DFT results

PtFe5 (P-1) by r2SCAN -> total magnetic moment per atom 2.41 μ_B/atom